Calculated properties

compound & space group & system & method & remark & result \\
\hline
RuAgCu₂ & - & slab model of the (112̄0) surface, about 8 Å thick, with Mg for the outermost Ag & DFT-HSE06 & - & density of states within about 0.2 eV of the Fermi level 0.395 states/eV per atom; spin polarisation near the Fermi level -24.45 %; largest spin moment on one atom 1.390 μB \\
NaNbS6 & Cc & Cl substituting for S (site 1 of 6), 1 in 24 & r2SCAN+D3(BJ)-ATM & - & net spin moment of the cell 1 μB; largest spin moment on one atom 0.568 μB \\
BeZnS₂ & Pna2₁ & (100) surface, 6.2 Å film & SCAN+rVV10 & - & electron affinity 2.93 eV \\
GaAl₄N₂P₃ & I4̄m2 & (100) surface, 7.2 Å film & DFT-PBEsol & - & electron affinity 4.28 eV \\
W₂Nb₂V₃CrC₆ & Pm & - & MACE-MPA-0 (machine-learned potential) & - & volume 10.8 Å³ per atom \\
U2Co2Al & P4/mbm & (100) surface, 10.5 Å film & DFT-PBEsol & - & mean distance to the nearest neighbour 2.539 Å; distance between the film's outermost nuclei 9.219 Å; shortest distance between two atoms 2.471 Å \\
IrPTe & Pca21 & (010) surface, 6.1 Å film & DFT-HSE06 & - & mean distance to the nearest neighbour 2.364 Å; distance between the film's outermost nuclei 4.492 Å; shortest distance between two atoms 2.281 Å \\
Sc₂Pd₂Sn & R3̄m & neutral V_{Sn} defect, 35-atom cell & DFT-r2SCAN & - & density of states within about 0.4 eV of the Fermi level 0.392 states/eV per atom \\
TiNb7 & I4/mmm & W substituting for Nb (site 1 of 3), 1 in 28 & PET-MAD-S 1.6 (machine-learned potential) & - & substitution energy -0.11 eV \\
monoclinic tungsten diphosphide & - & - & DFT-HSE06 & - & density of states within about 0.2 eV of the Fermi level 0.189 states/eV per atom \\
BaPtZn4 & Pmma & - & optPBE-vdW & - & density of states within about 0.4 eV of the Fermi level 0.466 states/eV per atom \\
Cu2In2Se3S & C2 & - & r2SCAN+D3(BJ) & - & formation energy -0.57 eV per atom \\
CaZnIn4 & Cmcm & (110) surface, 4.3 Å film & DFT-HSE06 & - & calculated band gap 0.00 eV \\
RhCo5Ir3 & Imm2 & - & MACE-MPA-0 (machine-learned potential) & - & shear modulus (Hill average) 137.3 GPa; Young's modulus (Hill average) 347.7 GPa; highest zone-centre vibration of the computed cell 212.0 cm⁻¹; energy of mixing from RhCo8 and RhIr8 in the I4/mmm structure 37.46 meV/atom; Poisson's ratio (Hill average) 0.266; longitudinal speed of sound in a polycrystal 5.514 km/s \\
Au₃Bi₅Sb & P31m & (101̄0) surface, 17.6 Å film & DFT-r2SCAN & doubtful: it includes the strain energy of another functional's geometry & surface energy 0.42 J/m² \\
Mg4ZnSTe4 & P1 & - & DFT-PBEsol & - & formation energy -0.82 eV per atom \\
MgZn2-type YbOs₂ & - & Ca_{Yb} defect, 1 in 12 & DFT-r2SCAN & - & lattice constant a 5.272 Å; lattice constant c 8.697 Å; mean distance from the doped site to its 16 nearest neighbours 3.141 Å; change in volume per atom 0.131 % \\
SrAuZn₂Ga & Fmm2 & - & MACE-MPA-0 (machine-learned potential) & - & volume 21.6 Å³ per atom \\
ScRh₃Si₇ & R3̄c & Zn_{Si} defect (9-fold site), 1 in 28 & DFT-PBEsol & - & density of states within about 0.4 eV of the Fermi level 0.149 states/eV per atom \\
BaIr₄Si₄ & I4/m & (001) surface, 8.2 Å film & DFT-HSE06 & - & work function 4.41 eV \\
V₃Ru₂Fe₂ & - & slab model of the (0001) surface, about 12 Å thick (on the ordered crystal's own axes), with Cu for the outermost Fe & GAM & doubtful & density of states within about 0.2 eV of the Fermi level 0.963 states/eV per atom; spin polarisation near the Fermi level -23.79 %; largest spin moment on one atom 2.420 μB \\
HfZr₃S₇Se & P3m1 & Nb_{Zr} defect (site 1 of 3), 1 in 9 & r2SCAN+D3(BJ) & - & lattice constant a 3.647 Å; lattice constant c 23.54 Å; mean distance from the doped site to its 6 nearest neighbours 2.501 Å; change in volume per atom -1.303 % \\
LaW8C9 & R3m & far pair & DFT-PBEsol & - & density of states within about 0.4 eV of the Fermi level 0.359 states/eV per atom \\
NbSn5 & Pmma & neutral O interstitial, 24-atom cell & DFT-r2SCAN & - & density of states within about 0.4 eV of the Fermi level 0.415 states/eV per atom \\
ZrCu₅ & P6/mmm & neutral V_{Cu} defect (8-fold site), 36-atom cell, Cu-rich & DFT-r2SCAN & - & formation energy 0.82 eV \\
Zr₂Ti₃Al & P6̄2c & neutral Ti_{Zr} defect, 36-atom cell, from the pure elements & PET-OMat-S (machine-learned potential) & - & formation energy 0.14 eV \\
Ag7Zn2Ga2 & Imm2 & (010) surface, 5.9 Å film & PET-OMAD-S (machine-learned potential) & - & surface energy 0.88 J/m² \\
cadmium orthostannate (Cd₂SnO₄) & C2/m & (100) surface, 10.0 Å film & DFT-HSE06 & - & calculated band gap 2.23 eV \\
MoIr2 & I41/amd & - & r2SCAN+SOC & doubtful: it includes the strain energy of another functional's geometry & formation energy -0.28 eV per atom \\
PtGaGe & F4̄3m & (110) surface, 10.5 Å film & optB86b-vdW & - & work function 4.86 eV \\
Y₆MoO₁₂ & R3̄ & Ti_{Y} defect, 1 in 12 & DFT-r2SCAN & - & net spin moment of the cell 1 μB \\
ZrCoNiZn & F4̄3m & - & DFT-HSE06 & doubtful: it includes the strain energy of another functional's geometry & formation energy -0.17 eV per atom \\